| formula | symmetry | case | functional | modulus of rigidity (Hill average) [GPa] | VRH Young's modulus [GPa] | Voigt-Reuss-Hill Poisson ratio ν_VRH | longitudinal sound speed in the polycrystalline material [km/s] | transverse sound velocity v_t of the polycrystalline aggregate [km/s] |
|---|---|---|---|---|---|---|---|---|
| PbPtO4 | P2/m, monoclinic | with the lattice vectors of SnPtO4 | PBEsol | 54.71 | 150.7 | 0.377 | 4.967 | 2.205 |